DFT results

Crystal & Space group & System & Method & Remark & Result \\
\hline
CaGa2Si2 & P-3m1 & (01-11) surface & r²SCAN & - & vacuum work function 3.65 eV \\
Fe$_{42}$WSi$_{13}$As$_{2}$ & I4mm, tetragonal & - & r²SCAN & the magnetic order is undecided & net magnetization 1.59 μ_B/atom \\